Crystal  Space group  Case  Functional  Remark  Result
HfO2  Pca21  C on O's site next to F on O's site, charge 0, spin 1/2, on the O site with 3 Hf at a mean 2.10 Å and the O site with 4 Hf at a mean 2.18 Å, about C1 symmetry, nucleus: O with 4 Hf at 2.14 to 2.25 Å, 2.53 Å from the atom with the most spin  DD-PBE0 on HSE06 geometries  this charge is never the stable one; the electron may be partly the host's own  a$_{iso}$(¹⁷O) -28.6 MHz; ¹⁷O anisotropic hfi parameter (A∥ − a)/2 -9.88 MHz; atomic spin population (Voronoi partitioning) 0.064 electrons
Pb-substituted rutile TiO$_{2}$ with interstitial hydrogen (16-f.u. supercell, 1 Pb_Ti, 2 H_i)  -  lowest arrangement found, stress-free, space group P1, the ideal rutile cell's axes a ≤ b  DFT (PBEsol)  not checked against measurements; the rutile cell can't hold a distortion that may lower it; the cell is polar, so this may be a frozen ferroelectric's response; undoped rutile TiO2 comes out much too soft; includes local shifts around the defects  ionic polarization P$_{ion}$ (nominal charges) 7.8 μC/cm²
CH$_{4}$ adsorbed on the clean adatom–rest-atom reconstructed Si(111)-(2×2) surface  -  coverage 0.65 per nm², intact  r²SCAN+rVV10  this method missed its lab check  adsorption energy, negative when adsorption is favourable -0.19 eV
bare a-Al$_{2}$O$_{3}$ surface  -  surface Al atom (bonded to 4 O, and to F of the adsorbate; 1.1 Å below the adsorbate-free surface's top heavy atom) beside reacted WF6 (split into F5W (on Al and O) and F (on Al)), coverage 0.90 per nm²  r²SCAN ΔSCF on r²SCAN+rVV10 geometries  its lab check passed, but had no case like this; one small patch, and a learned potential made the glass; other products may be lower  E$_{B}$(Al 2p3/2) − E$_{B}$(substrate Al 2p3/2) 0.49 eV; initial-state contribution to the Al 2p3/2 core-level shift relative to the substrate peak 0.31 eV; relaxation contribution to the Al 2p3/2 chemical shift with respect to the substrate peak 0.18 eV
amorphous In-Zn oxide (In:Zn = 1:2)  -  O atom (bonded to 3 In and 1 Zn at 1.99 to 2.43 Å), defect-free, quenched sample 7  r²SCAN with semicore states  such values missed their lab check; a learned potential made the glass  NQCC C_Q for ¹⁷O 3.05 MHz
MgO  Fm-3m  B on Mg's site next to B on Mg's site, charge +2, Ci symmetry, local vibrational mode: the 7th highest of 8, shared by the defect's B and B  DFT (r2SCAN)  its lab check passed, but had no case like this  harm. freq. 761 cm^-1; harmonic LVM frequency with the defect's B pair as ¹⁰B–¹⁰B instead of ¹¹B–¹¹B 783 cm^-1
ordered Hf$_{0.5}$Zr$_{0.5}$O$_{2}$  Pc  yttrium-on-hafnium substitution next to a carbon-on-oxygen substitution, an ordered alloy, in its lowest form at each charge  hybrid DFT (HSE06)  not checked against measurements  relaxation volume of the defect with charge -1, electron chemical potential at the VBM 10.5 Å3; relaxation volume in charge state -1 with the Fermi level at the conduction band minimum 8.8 Å3; strain derivative of the defect formation energy, dE_f/dε, for biaxial tension in the (001) plane, q = -1, E$_{F}$ at the VBM -84 meV/%; slope of defect formation energy vs. tensile strain, uniaxial stress along [100], charge -1, Fermi level at the valence band edge -51 meV/%
aqueous-phase complex formation equilibrium [V(H$_{2}$O)$_{6}$]³⁺ + H$_{3}$SiO$_{4}$⁻ ⇄ [V(H$_{3}$SiO$_{4}$)(H$_{2}$O)$_{5}$]²⁺ + H$_{2}$O  -  ligand, in any protonation state: silicate  PBE0-D3(BJ)/SMD//B3LYP-D4 with no outer waters  the same calculation in ωB97M-V/SMD missed its lab check; the method's mean absolute error on like measurements is 10.0 log units  decadic logarithm of the complexation constant at 25 °C 22.0
bare Nb(110)  -  reaction WCl5 → WCl4* + Cl* (dissociative adsorption), 1.23 nm² cell  rev-vdW-DF2//r²SCAN+rVV10  not checked against measurements  adsorption energy before reaction (negative if bound) -7.14 eV
β-Si$_{3}$N$_{4}$(0001) with 6.0 NH$_{2}$/nm² and 6.0 NH/nm²  -  band of the bend of CH bonded to two C and Ru (mixed with the wag of CH2 bonded to two C; the 3rd highest in wavenumber of 7 such; 2 modes per cell) at the reacting site after the step Ru(chd)(CO)3 → Ru(chd)(CO)2* + CO (chd = 1,3-cyclohexadiene), 1.5 nm² cell  DFT (PBEsol)  not checked against measurements; the product may have lower forms  I$_{IR}$ per cell (E ⊥ surface) 0.1 km/mol
bare Ta(110)  -  ordered monolayer of the alkyne C6H10 (R-C≡CH → RCC* + ½ H2, R = butyl), 3.72 molecules per nm², 2 per cell  r²SCAN+rVV10 on rev-vdW-DF2 geometries  not checked against measurements  energy change per molecule on reaction of the gas with the uncoated surface (negative if energy is released) -4.63 eV; work function of the bare surface 5.01 eV
the reaction CH3CH* → CH3* + CH* on Al/Cu-terminated θ-CuAl2(101)  -  -  RPBE//rev-vdW-DF2  the surface itself rearranges  energy barrier for the surface reaction from the adsorbed initial state 1.67 eV
polar orthorhombic HfO$_{2}$ (space group Pca2_1) with 3.12% of the cations replaced by Ba and 3.12% by W  -  stress-free, one quasi-random Hf30BaWO64 cell, single domain, axis 1 the long one and 3 along the polarization as counted from fluorite  r²SCAN+rVV10  not checked against measurements  piezoelectric modulus d$_{33}$ -2.7 pm/V; piezoelectric modulus d$_{31}$ -5.6 pm/V; piezoelectric modulus d$_{32}$ -1.1 pm/V; piezoelectric modulus d$_{15}$ -3.3 pm/V; piezoelectric modulus d$_{24}$ 7.7 pm/V; effective thin-film piezoelectric constant d33,f, clamped in plane, along c -4.60 pm/V
pristine (110) surface of rutile GeO$_{2}$  -  ordered monolayer of the carboxylic acid C5H10O2 (R-COOH → RCOO* + H*, R = butyl, H* on a surface anion)  r²SCAN+rVV10 on rev-vdW-DF2 geometries  not checked against measurements; sensitive to the slab's thickness; a small difference, which magnifies errors; at one density or more, protons moved, so the layer isn't quite the equation's product  reaction energy per additional molecule as coverage goes from 3.74 to 4.20 nm⁻² (negative if favourable) -0.9 eV
α-quartz silicon dioxide  -  interstitial hydrogen next to a germanium-on-silicon substitution, net spin 0 μB at charge +1 and 1 μB at charge 0  DFT (r2SCAN)  it has rearranged away from the named sites; one charge is never the lowest (negative U); such values missed their lab check  Franck–Condon energy E$_{FC}$ in final charge state +1, from the ground-state geometry of initial charge state 0 3.03 eV
Ga-Zn-O in the amorphous phase (Ga:Zn at. ratio 5:1)  -  H atom (neighbours Ga at 1.56 Å (which has 3 O); nearest O at 2.36 and 2.68 Å) at an O vacancy with one H 3.9 Å away (charge +1; as H on metal; the missing O was bonded to 3 Ga; the metals nearest to the vacant site are Ga at 1.8 Å, Ga at 2.1 Å, Ga at 2.4 Å, Ga at 2.9 Å and Ga at 3.2 Å)  HSE06 on r²SCAN geometries  such values missed their lab check, which had only other elements; a learned potential made the glass  ²H quadrupole coupling constant C_Q 0.074 MHz; electric field gradient asymmetry parameter 0.07
[Pb(C$_{3}$H$_{3}$O$_{4}$)(H$_{2}$O)$_{3}$]⁺(aq) = [Pb(C$_{3}$H$_{2}$O$_{4}$)(H$_{2}$O)$_{3}$](aq) + H⁺(aq)  -  ligand, in any protonation state: malonate  DLPNO-CCSD(T)/CBS//B3LYP-D4 plus ωB97M-V/SMD solvation with no outer waters and a literature proton hydration energy  the same calculation in ωB97M-V/SMD missed its lab check; the method's mean absolute error on like measurements is 4.4 log units  acid dissociation constant (pKa) at 25 °C 5.9
surface reaction Al(Me-amd)(C$_{2}$H$_{5}$)$_{2}$* ⟶ Al(C$_{2}$H$_{5}$)$_{2}$* + Me-amd* on an Al-terminated NiAl(100) slab  -  Me-amd: N,N'-dimethylacetamidinate  rev-vdW-DF2  this method puts whole depositions too far uphill; a bond is so stretched that an adsorbate may be little more than its pieces  surface reaction energy ΔE, each adsorbate in its own cell 0.10 eV
VN  P-6m2  Na on V's site, rich limits set by the pure elements or spontaneous vacancies, ignoring other compounds  PBEsol on r²SCAN geometries  not checked against measurements; a structure wasn't relaxed in its final electronic state  defect formation energy of dissolved Na, V-rich chemical potentials, bulk Na reference 5.66 eV; defect formation energy of dissolved Na, N-rich chemical potentials, bulk Na reference 2.90 eV
alpha-stannous oxide  P4/nmm  sodium-on-tin substitution, charge -1, atom: O with 3 Sn at 2.13 to 2.16 Å and 1 Na at 2.30 Å, 2.3 Å from the defect  DFT (r2SCAN)  -  ground-state partial charge on oxygen from Bader analysis -1.33 e; change in O Bader charge relative to the perfect crystal -0.01 e
near-interface Si vacancy in SiO$_{2}$/Si(111)  -  8.0 Å into the Si from interface 1, at a site bonded to 4 Si, Fermi level at the VBM of Si, against Si  HISS  one site in one model; not checked against measurements  formation energy of the defect with charge q = +2 4.31 eV; formation energy of the defect with charge q = +1 4.29 eV; formation energy of the defect with charge q = 0 4.61 eV; formation energy of the defect with charge q = -2 6.84 eV
cleavage of the Al–N bond by HF in water for the Al(NH$_{2}$)$_{2}$(NH$_{3}$)-NHAl(NH$_{2}$)$_{2}$(NH$_{3}$) cluster model of AlN  -  3 further explicit waters, etchant at 1 mol/L, a path on which the metal first binds the new group  LC-ωPBE-D3(BJ)/SMD//B3LYP-D4  this method missed its lab check; includes the metal's uptake of water; the metal may hold too few waters; forms with a further bridge, which can be much lower, were left out  G(reactant complex) − G(separated reactants) at 25 °C -268.4 kJ/mol; Gibbs free energy of the first transition state (Al-F bond formation) relative to the separated reactants at 25 °C -221.6 kJ/mol; free energy at 25 °C of the intermediate with the bond unbroken and a new non-aqua ligand on the metal centre, relative to the isolated reactants -268.0 kJ/mol; ΔG(isolated reactants → transition state 2) for cleavage of the Al–N bond at 25 °C -218.5 kJ/mol; ΔG$_{PC}$ relative to isolated reactants (T = 25 °C) -277.5 kJ/mol
cyclo[CH(SiI$_{2}$)CHCHCHCH]* → Cp(ads) + SiI$_{2}$* on the Co/Si-terminated (110) surface of CoSi$_{2}$  -  -  harmonic transition-state theory on RPBE//rev-vdW-DF2  further bonds break past the saddle  log₁₀ of the forward rate constant k$_{f}$ (s⁻¹) at 200 °C 5.9; log₁₀ of the forward rate constant k$_{f}$ (s⁻¹) at 300 °C 7.1; log₁₀ of the forward rate constant k$_{f}$ (s⁻¹) at 400 °C 8.0
amorphous Al$_{2}$O$_{3}$ film on amorphous InGaZn$_{4}$O$_{7}$  -  O atom (bonded to 3 Al at 1.73 to 1.96 Å; 5.4 Å into the amorphous Al2O3 from the interface) in a stack  PBEsol ΔSCF on HSE06 geometries  atoms' shifts narrowly missed their lab check; one small model of the interface  O 1s core-electron binding energy shift (ΔCEBE), with the a-Al$_{2}$O$_{3}$ interior average set to zero 0.09 eV; initial-state ΔBE(O 1s) vs. mean line in the a-Al$_{2}$O$_{3}$ interior 0.01 eV; electronic relaxation contribution to the O 1s BE shift from the average over interior oxygen atoms of the amorphous Al$_{2}$O$_{3}$ 0.08 eV